First-principles data

Compound  Space group  System  Functional  Remark  Surface energy [J m⁻²]
In2SnSe(110) slab  I-42d  -  r²SCAN+rVV10  -  0.49
half-Heusler ScPdSb(210) slab  F-43m  -  r²SCAN  -  1.36
Zr2N2Se(0001) slab  P63/mmc  -  r²SCAN  -  1.02
Fe2Co3(103) slab  I4/mmm  -  r²SCAN  -  2.92
AgBi5S8(10-2) slab  C2/m  -  r²SCAN  -  0.35
dimorphite (As4S3)  -  (110) slab  r²SCAN+D4  -  0.15
Sr2MgP2(021) slab  Cmc21  -  r²SCAN+rVV10  may be polar  1.01
NbSiO4(110) slab  I41/amd  -  r²SCAN  -  1.12
CaMgS2  R-3m  (10-14) surface  r²SCAN  -  0.48
V2RhC  P63/mmc  (10-10) surface  r²SCAN  -  2.39
half-Heusler LiMgSb(211) slab  -  -  r²SCAN+rVV10  -  0.81
Hf5Ge3  P63/mcm  (11-22) surface  GGA-PBEsol  -  1.98
K3Ga2As2(001) slab  Immm  -  r²SCAN  -  0.19
V3MoO6(10-14) slab  R3  -  r²SCAN  -  1.74
ThHg2Sn(001) slab  I4/mmm  -  r²SCAN  -  0.68
ZnRuO4(101) slab  P2/c  -  r²SCAN  -  0.67
K3NaFe2O8(01-12) slab  P-3m1  -  r²SCAN  -  0.38
B  Pnnm  (112) surface  r²SCAN  -  2.42
Y2IrO6(011) slab  P212121  -  r²SCAN  -  1.19
MoP2(061) slab  Cmc21  -  r²SCAN  -  1.73
PrFeCo4(10-11) slab  P-6m2  -  r²SCAN  -  1.98
Hf6Zn7  R-3m  (10-11) surface  r²SCAN  -  1.90
PbMgGa2N4(110) slab  I-42m  -  r²SCAN  -  1.67
Nb4BeC2(130) slab  Cmcm  -  r²SCAN  -  2.51
Ta4Fe4Si7  I4/mmm  (110) surface  r²SCAN  -  2.22
chalcopyrite ZnSnAs2(211) slab  -  -  r²SCAN+rVV10  -  0.83
Rb2Au5In3(20-1) slab  C2/m  -  r²SCAN  perhaps lowered by a distortion  0.43
HfZrC  C2/m  (201) surface  r²SCAN  -  1.98
SrAl2O4  P21  (010) surface  r²SCAN  -  1.48
KAg9Al2(211) slab  I41/amd  -  r²SCAN  -  0.84
dolomite-type SrSn(BO3)2(10-14) slab  R-3  -  r²SCAN  -  0.86
tetragonal SiS2(310) slab  -  -  r²SCAN+rVV10  -  0.83